Computed values

r²SCAN run on Fe₁₃Ge₂(112) slab in C2/m, no. 12 finished: surface energy per unit area = 2.3 J/m^2
HSE run on Ca₃(TeO₃)₂Br₂ in C2/m, no. 12 finished: computed minimum direct band gap = 4.67 eV
HSE run on Zn₂TiO₄ in P4₃22, no. 95 finished: computed E_gap = 4.2 eV; vs experiment: Zn2TiO4 (cubic inverse spinel, Fd-3m): optical gap 3.56 eV (direct Tauc plot, phase assigned within multiphase powder, diffuse reflectance Tauc plot)
HSE run on Ag₂HgSiSe₄ in I4̄, no. 82 finished: computed E_gap = 1.3 eV
diffusion Monte Carlo on cohesion (with LDA's fixed nodes) run on Li₉NS₃ in Pm3̄m, no. 221 finished: E_coh (DMC) = 3.32 eV per atom
r²SCAN+U run on CaCu₃Ge₄O₁₂ in Im3̄, no. 204 finished: computed E_gap = 2.6 eV
derived from r²SCAN and from the RPA on formation and cohesion (on r²SCAN's orbitals) run on BiTaO₄ in Pnna, no. 52 finished: absolute deviation of the functional's formation energy E_f from the RPA value = 0.037 eV per atom
the RPA on formation and cohesion (on r²SCAN's orbitals) run on MnPtSb in F-43m finished: RPA atomization energy per atom = 4.14 eV per atom
HSE run on InAsSe in Pnma, no. 62 finished: computed E_gap = 1.2 eV
HSE run on Si₂BP in P222₁, no. 17 finished: computed minimum direct band gap = 0.51 eV
r²SCAN run on Zr₄TaAl₃ in I4/mcm, no. 140 finished: magnetization M = 0.0 μ_B/atom
derived from the RPA on the volume (on r²SCAN's orbitals) run on TaNbC2 in R-3m finished: density (RPA) = 11.16 g/cm³
r²SCAN+rVV10 run on SrZnAsF in P4/nmm, (103) surface finished: surface energy per unit area = 0.9 J/m^2
HSE run on 3R-AgScO₂ finished: computed minimum direct band gap = 4.16 eV
r²SCAN run on CaAlSiN₃ in Cc, no. 9 finished: mean atomic volume = 12 Å³ per atom
r²SCAN run on ThIr₂ in Fd3̄m, no. 227 finished: crystal density = 18.11 g/cm³, energy above the convex hull of competing phases = 7 meV per atom, E_coh per atom = 7.59 eV per atom, total DOS at the Fermi energy = 1.04 per eV per atom
r²SCAN run on beta-BiAsO₄ finished: ΔE_f = -1.4 eV per atom; vs experiment: BiAsO4 (phase not stated): formation enthalpy -795.21 kJ/mol (298.15 K)
r²SCAN run on rock salt LaTe finished: computed E_gap = 0.0 eV; vs experiment: band gap 0 eV (NaCl type, a metal, no gap)
r²SCAN run on Ba(BF₄)F in Pmn2₁, no. 31 finished: ΔE_f = -3.7 eV per atom
r²SCAN run on Mn₂Fe₃Al₃ in Immm, no. 71 finished: compression modulus = 118 GPa
r²SCAN run on Fe₄Al₃Si in P4/mmm, no. 123 finished: computed E_gap = 0.0 eV
r²SCAN run on ordered FeGa₀.₂Al₀.₈ in P4/mmm, no. 123 finished: crystal density = 5.93 g/cm³, energy above the convex hull of competing phases = 2 meV per atom, E_coh per atom = 4.28 eV per atom, total DOS at the Fermi energy = 0.21 per eV per atom
r²SCAN run on HfWSi(112) slab in Pnma, no. 62 finished: WF = 4.3 eV
r²SCAN run on LiCu₄Se₄ in P3̄m1, no. 164, spin-paired calculation finished: crystal density = 5.79 g/cm³, E_coh per atom = 3.41 eV per atom, total DOS at the Fermi energy = 0.27 per eV per atom
r²SCANh run on anti-bixbyite Zn₃N₂ finished: ΔE_f = 0.0 eV per atom; vs experiment: formation enthalpy -23 kJ/mol (cubic)
r²SCAN run on Th₃Ni₂B₂C₃(112) slab in I4/mmm, no. 139, spin-paired calculation finished: WF = 3.0 eV
r²SCAN run on Co₄ZnSi₃(213̄1) slab in R3, no. 146 finished: surface energy per unit area = 2.2 J/m^2
PBEsol+DMFT at 600 K with a fixed double counting, paramagnetic run on Sm₃Co₂Ge₄ in C2/m, no. 12 (remark: 4f levels left out; 4f moments left out) finished: charge gap of the paramagnetic DMFT solution = 0.0 eV, mass enhancement m*/m from DFT+DMFT = 1.28, DMFT electronic specific heat coefficient per formula unit = 16.9 mJ/(mol K²), DMFT instantaneous local magnetic moment = 1.469 μB, long-lived local magnetic moment (DMFT) = 0.31 μB
AFQMC on cohesion (against r²SCAN+rVV10) run on CaCd₂Sb₂ in P3̄m1, no. 164 finished: AFQMC correction to E_coh = -0.24 eV per atom
r²SCAN run on ScAu2Al in Fm-3m finished: compression modulus = 129 GPa
r²SCAN run on BaYTl₂ in Fm3̄m, no. 225, spin-paired calculation finished: ΔE_f = -0.4 eV per atom
r²SCAN run on 6H-BaTcO3 in P63/mmc finished: magnetization M = 0.0 μ_B/atom